At the HSE06//r2SCAN+rVV10 level, the removal of one surface atom as SiF4(g) on Si(100)(2×1)-H (one H atop each dimer atom) with 5.1 F per nm² substituted for H (surface area of 1.18 nm² per cell) (remark: not checked against measurements; an upper bound) shows an energy of removal at the most favourable site found, using surface ligands where any are needed of 4.33 eV.

According to r2SCAN+rVV10, the removal of one surface atom as Cu(g) on copper (111) surface, bare before adsorption, with 6.1 × 10¹⁴ O atoms/cm² adsorbed (surface area of 0.66 nm² per cell) (remark: not checked against measurements; an upper bound) has an energy of removal at the most favourable site found, using surface ligands where any are needed of 4.89 eV.

According to HSE06//r2SCAN+rVV10, the removal of one surface atom as SiF3(g) on initially bare Si0.5Ge0.5(100), with buckled dimers (p(2×2)), after adsorbing 9.8 F per nm² (surface area of 1.23 nm² per cell) (remark: not checked against measurements; a rebuilt layer, which a real surface needn't reach; an upper bound; one random arrangement of the alloy) has an energy of removal at the most favourable site found, using surface ligands where any are needed of 2.62 eV.

According to rev-vdW-DF2//r2SCAN+rVV10, the removal of one surface atom as H2O(g) on HCl-dosed hydroxylated m-HfO2(001), 7.6 bridging OH/nm² before dosing and 7.6 HCl/nm² adsorbed (surface area of 1.05 nm² per cell) (remark: not checked against measurements; an upper bound) has an energy of removal at the most favourable site found, using surface ligands where any are needed of 1.51 eV.

At the HSE06//r2SCAN+rVV10 level, the removal of one surface atom as GeBr(g) on initially bare Ge(100), with buckled dimers (p(2×2)), after adsorbing 4.7 Br per nm² (1.28 nm² cell) (remark: not checked against measurements; an upper bound; its electronic state is in doubt) shows an energy of removal at the most favourable site found, using surface ligands where any are needed of 3.97 eV.

At the r2SCAN+rVV10 level, the removal of one surface atom as H2O(g) on rearranged form of amorphous Al2O3 with F, after adsorbing 3.6 HF per nm² (1.11 nm² cell) (remark: not checked against measurements; a rebuilt layer, which a real surface needn't reach; an upper bound; one patch of a glass that a learned potential made) shows an energy of removal at the most favourable site found, using surface ligands where any are needed of 1.80 eV.

At the r2SCAN+rVV10 level, the removal of one surface atom as H2O(g) on surface obtained by adsorbing 3.4 HF per nm² on the bare (101) face of anatase TiO2 (surface area of 1.16 nm² per cell) (remark: not checked against measurements; a rebuilt layer, which a real surface needn't reach; an upper bound) shows an energy of removal at the most favourable site found, using surface ligands where any are needed of 1.16 eV.

According to r2SCAN+rVV10, the removal of one surface atom as TiF4(g) on TiN(111), with a full layer of O in the places of the next N, after adsorbing 6.5 F per nm² (surface area of 0.93 nm² per cell) (remark: not checked against measurements; a rebuilt layer, which a real surface needn't reach; an upper bound) has an energy of removal at the most favourable site found, using surface ligands where any are needed of 1.70 eV.

At the rev-vdW-DF2//r2SCAN+rVV10 level, the removal of one surface atom as Ru(g) on initially bare RuAl(110), after adsorbing 1.0 F per nm² (1.00 nm² cell) (remark: not checked against measurements; an upper bound; r2SCAN+rVV10's magnetism here may be an artefact) shows an energy of removal at the most favourable site found, using surface ligands where any are needed of 7.12 eV.

At the HSE06//r2SCAN+rVV10 level, the removal of one surface atom as AlF3(g) on AlN(10-10), with one NH2 on each top Al and one H on each top N, after replacing 4.3 NH2 per nm² by F (surface area of 0.93 nm² per cell) (remark: not checked against measurements; an upper bound) shows an energy of removal at the most favourable site found, using surface ligands where any are needed of 7.17 eV.

At the r2SCAN+rVV10 level, the removal of one surface atom as H2O(g) on α-quartz SiO2(0001) with 9.7 geminal silanols per nm², after adsorbing 5.6 HCl per nm² (1.44 nm² cell) (remark: not checked against measurements; an upper bound) shows an energy of removal at the most favourable site found, using surface ligands where any are needed of 0.86 eV.

At the RPBE//r2SCAN+rVV10 level, the removal of one surface atom as Ir(g) on initially bare Ir(111), after adsorbing 1.3 N per nm² (0.76 nm² cell) (remark: not checked against measurements; an upper bound) shows an energy of removal at the most favourable site found, using surface ligands where any are needed of 8.02 eV.

At the HSE06//r2SCAN+rVV10 level, the removal of one surface atom as MgF2(g) on initially bare MgO(100), after replacing 2.8 O per nm² by 2 F each (surface area of 1.41 nm² per cell) (remark: not checked against measurements; a rebuilt layer, which a real surface needn't reach; an upper bound) shows an energy of removal at the most favourable site found, using surface ligands where any are needed of 4.72 eV.

According to rev-vdW-DF2//r2SCAN+rVV10, the removal of one surface atom as SiH4(g) on (010) face of orthorhombic NiSi (Pnma, b shortest), initially bare, with hydrogen adsorbed at an areal density of 28.3 atoms nm⁻² (surface area of 1.13 nm² per cell) (remark: not checked against measurements; a rebuilt layer, which a real surface needn't reach; an upper bound; the starting surface has a lower form) has an energy of removal at the most favourable site found, using surface ligands where any are needed of 0.98 eV.

According to r2SCAN+rVV10, the removal of one surface atom as InF3(g) on surface-fluorinated bixbyite In2O3(111) (3.4 × 10¹⁴ bridging F/cm²) after HF uptake of 1.1 × 10¹⁴ cm⁻² (surface area of 1.78 nm² per cell) (remark: not checked against measurements; a rebuilt layer, which a real surface needn't reach; an upper bound) has an energy of removal at the most favourable site found, using surface ligands where any are needed of 5.96 eV.

According to rev-vdW-DF2//r2SCAN+rVV10, the removal of one surface atom as PtBr2(g) on platinum (111) surface, bare before adsorption, with 11.2 × 10¹⁴ Br atoms/cm² adsorbed (surface area of 0.80 nm² per cell) (remark: not checked against measurements; a rebuilt layer, which a real surface needn't reach; an upper bound; r2SCAN+rVV10's magnetism here may be an artefact) has an energy of removal at the most favourable site found, using surface ligands where any are needed of 2.47 eV.

At the HSE06//r2SCAN+rVV10 level, the removal of one surface atom as SiO(g) on 4H-SiC(0001), with one H on each top Si atom, after adsorbing 6.1 O per nm² (surface area of 0.98 nm² per cell) (remark: not checked against measurements; a rebuilt layer, which a real surface needn't reach; an upper bound; on the hexagonally stacked one of this polytype's two terraces; this coverage is unstable against its neighbours, or a lower structure was missed) shows an energy of removal at the most favourable site found, using surface ligands where any are needed of 9.50 eV.

According to rev-vdW-DF2//r2SCAN+rVV10, the removal of one surface atom as Mo(g) on molybdenum (100) surface, bare before adsorption, with 10.1 × 10¹⁴ Cl atoms/cm² adsorbed (surface area of 0.79 nm² per cell) (remark: not checked against measurements; an upper bound; r2SCAN+rVV10's magnetism here may be an artefact) has an energy of removal at the most favourable site found, using surface ligands where any are needed of 7.46 eV.

According to rev-vdW-DF2//r2SCAN+rVV10, the removal of one surface atom as ZnBr2(g) on surface obtained by adsorbing 6.0 HBr per nm² on bare a-InGaZnO4 (surface area of 1.16 nm² per cell) (remark: not checked against measurements; a rebuilt layer, which a real surface needn't reach; an upper bound; one patch of a glass that a learned potential made) has an energy of removal at the most favourable site found, using surface ligands where any are needed of 1.71 eV.

According to rev-vdW-DF2//r2SCAN+rVV10, the removal of one surface atom as GaF3(g) on rearranged fluorinated β-Ga2O3(010) surface (terminal and bridging F) at an adsorbed HF coverage of 2.9 nm⁻² (surface area of 1.37 nm² per cell) (remark: not checked against measurements; a rebuilt layer, which a real surface needn't reach; an upper bound) has an energy of removal at the most favourable site found, using surface ligands where any are needed of 3.13 eV.